Computed values

Compound	Space group	System	Functional	Result
CaV2O6	C2/m	+2.4% biaxial strain in the (001) plane, other dimensions held	HSE06	theoretical smallest direct gap 4.568 eV; energy relative to the unstrained cell 7.092 meV/atom; mean in-plane stress, positive in tension 3.454 GPa
trigonal HgZn5S5Se	P3m1	-	M11	theoretical smallest direct gap 6.656 eV; median energy of the optical transitions 12.02 eV
monoclinic Ag2SbGaTe4	C2	-	HSE06	theoretical smallest direct gap 1.293 eV
monoclinic C6H5ClN2O2	Pc	-	revPBE0	theoretical smallest direct gap 3.228 eV